DFT results

Formula; Case; Functional; Remark; Result
B–O bond scission by HF(aq) in the B(OH)₂-OSi(OH)₃ cluster model of borosilicate glass; with 3 extra explicit water molecules and 1 M etchant, via an associative route; ωB97M-V/C-PCM//B3LYP-D4; this method missed its lab check; "Gibbs energy of the reactant complex relative to the separated reactants (25 °C) 16.7 kJ/mol; Gibbs energy of the first transition state relative to the separated reactants (B-F forms and H transfer, 25 °C) 50.1 kJ/mol; Gibbs energy of the first intermediate relative to the separated reactants (adduct, 25 °C) 27.5 kJ/mol; Gibbs energy of the second intermediate relative to the separated reactants (adduct, 25 °C) 29.8 kJ/mol; Gibbs energy of the third transition state relative to the separated reactants (B-O breaks, 25 °C) 35.4 kJ/mol; Gibbs energy of the product complex relative to the separated reactants (25 °C) 16.6 kJ/mol"
amorphous In2O3; "In atom (bonded to 6 O; 3.90 Å from the defect) at interstitial H (charge -1; as a hydroxyl; nearest metals In at 2.6 Å, In at 2.7 Å, In at 3.0 Å, In at 3.1 Å and In at 3.2 Å)"; r2SCAN; "not checked against measurements; a learned potential made the glass; it may ionize in a larger cell; metals trap two of the electrons, and in HSE06 such forms are almost never as stable as charge +1; includes a lasting rearrangement of the glass; without the cell's charged background, about 0.2 eV higher per unit of positive charge; with the core hole its sign may differ"; "initial-state In 1s binding-energy shift (relative to its element's mean in the defect-free film) -0.32 eV; initial-state In 1s binding-energy shift (relative to the same atom without the defect) 0.14 eV"